DFT results

| Formula | Symmetry | System | Method | Remark | Result |
|---|---|---|---|---|---|
| tetragonal intermetallic Ga<sub>3</sub>Bi | P4mm, #99 | In<sub>Bi</sub>, 1 in 8 | optB88-vdW | - | electronic density of states near the Fermi level (within about 0.4 eV) 0.425 states/eV per atom |
| cubic magnesium cadmium selenide MgCd<sub>3</sub>Se<sub>4</sub> | P-43m, #215 | Bi<sub>Se</sub>, 1 in 16 | r2SCAN+D4+SOC | doubtful: it includes the strain energy of another functional's geometry | ΔE<sub>sub</sub> 3.09 eV |